Simulation summary

Calculations on monoclinic Ca2Co3O8 [C2/m, #12] with PBEsol (remark: the magnetic order is undecided) yield a maximum local magnetic moment of 0.66 μB, a net magnetization of 0.00 T and a FM stabilisation energy against the most favourable competing order of -1 meV per magnetic atom.